[DFT-r2SCAN] HgP2 (100) (space group P4_32_12), film thickness 7.9 Å (remark: doubtful: the gap is so narrow that the bands may be crossed or inverted): computed Eg (direct) = 0.093 eV
[vdW-DF-cx] SnInY (11-20) (space group P3m1), film thickness 4.6 Å: mean density of states in a window of roughly ±0.2 eV centred on EF = 0.720 states/eV per atom
[DFT-HSE06] In2Zn3Ge3N8 (space group Cmm2), nitrogen-site carbon (next to 1 In and 3 Zn), 1 of 16 replaced: mean density of states in a window of roughly ±0.4 eV centred on EF = 0.071 states/eV per atom
[rev-vdW-DF2] NbMoS4 (space group Cm): atomic volume = 18.4 Å^3/atom
[DFT-r2SCAN] Co7Cr (space group Fm-3m), neutral cobalt vacancy (next to 12 Co), calculated in a cell of 32 atoms: mean radial displacement of the defect's first coordination shell (positive outward) = -0.025 Å, maximum change in position of a host atom = 0.025 Å
[DFT (LDA)] Ni2Co3Si10 (space group I4/mmm): mean density of states in a window of roughly ±0.4 eV centred on EF = 0.214 states/eV per atom
[DD-r²SCANH] InNa3Cl6 (space group R-3), chlorine-site bromine, 1 of 18 replaced: computed maximum gap around the Fermi energy = 6.621 eV, computed occupied-unoccupied gap = 6.621 eV
[MS-PBEl] copper monoselenide (space group Cmcm), selenium-site bromine (4-fold site), 1 of 18 replaced: mean density of states in a window of roughly ±0.4 eV centred on EF = 0.417 states/eV per atom
[rVV10] Sb2SeTe2 (space group P21/m), sheet, 1 layer: cleavage energy Ecl = 0.41 J/m²
[EAM (force field)] AlCu4Ag2 (11-20) (space group R3m), film thickness 5.5 Å: γ_surf = 1.34 J/m²
[DFT (LDA)] GaAlSb2 (space group C222), neutral H interstitial, 24-atom cell: computed maximum gap around the Fermi energy = 0.264 eV, computed occupied-unoccupied gap = 0.000 eV
[DFT-r2SCAN] In3BAs2Sb2 (space group P1), Fe substituting for In (site 1 of 3), 1 in 12 (remark: doubtful): substitutional energy = 1.25 eV
[DFT-PBEsol] Ga3InBP5 (space group Cm): atomic volume = 19.3 Å^3/atom
[DFT-HSE06] AlPtFeHf (110) (space group F-43m), film thickness 8.7 Å: magnetic moment = 0.51 μB/atom
[vdW-DF-cx] ordered In0.5Al1.5NP (11-20) (space group P3m1), film thickness 8.8 Å: computed Eg (direct) = 0.549 eV
[BEEF-vdW] NiBF5 (space group C2/c), fluorine-site chlorine (site 1 of 3), 1 of 20 replaced (remark: not the ground state; doubtful): computed maximum gap around the Fermi energy = 2.664 eV